Calculated properties

K₄GeSe₄ (space group No. 62) / r2SCAN+rVV10 / density: 3.11 g/cm³ / energy above competing phases: 31 meV/atom / cohesive energy: 3.22 eV/atom; vs lab value: K4GeSe4 (cubic): density 3.155 g/cm³ (203 K, X-ray density)
KBr₃ (potassium tribromide) (space group No. 166) / HSE06 / theoretical band gap: 2.9 eV